Calculated properties

Crystal, Symmetry, Case, Functional, Remark, Result
Ni1 O3 Ti1, R32, "R32-type order, 88% pairs of dissimilar atoms", rigid-ion Morse (force field), not the ground state, incompressibility 200 GPa
C6Cl4S6Ru2, C2/m, at 2 GPa, r2SCAN+rVV10, -, computed smallest valence-to-conduction band gap at the same k-point 2.195 eV
Cd5 O1 Te4, I-4m2, -, DFT (PBEsol), -, direction-averaged hole mass mh (harmonic mean) 0.740 m₀; G_Hill 11.62 GPa; Young's modulus (Voigt–Reuss–Hill average) 32.27 GPa; c11 75.51 GPa; c12 39.17 GPa
Al5 Ga1 P6, P31m, -0.5% uniaxial strain parallel to [11-20], GFN1-xTB (tight binding), -, average volume per atom 21.5 Å^3/atom
Bi1 O6 Pb2 Sc1, R-3, -0.75% uniaxial strain parallel to [0001], hybrid DFT (HSE06), -, computed energy band gap 2.85 eV
Co4P6N12O, I-43m, -, DFT (r2SCAN), not the ground state, mass density 3.925 g/cm^3; mean NN distance 1.715 Å; cell length a 8.002 Å; mean Co-site bond distance (CN = 4) 2.036 Å
C12H12Cl4CuN2, P-1, -, HSE06+D3(BJ), -, computed energy band gap 2.28 eV
Ba6 Bi1 In1 Sb1, P-6, -, SevenNet-0 (machine-learned potential), -, E_f -0.79 eV/atom